Calculations on MnAgCl$_{3}$ [Pm-3m] with r²SCAN+U+rVV10 yield a maximum local magnetic moment of 4.36 Bohr magnetons, a μ_0M_s of 0.00 T and an energy gain of the FM state over the most stable alternative spin configuration of -68 meV per magnetic atom.

Calculations on AlGeS [R-3m] with DFT-r2SCAN yield a formation energy per atom of -0.67 eV/atom.

Calculations on PdTlCl$_{3}$ [Cmcm] with DFT-HSE06 yield a maximum local magnetic moment of 1.25 Bohr magnetons, a μ_0M_s of 0.00 T and an energy gain of the FM state over the most stable alternative spin configuration of -256 meV per magnetic atom.

Calculations on RbTaF$_{6}$ (rubidium hexafluorotantalate) [R-3] with DD-r²SCANH with spin-orbit coupling yield a calculated band gap E$_{g}$ of 12.25 eV.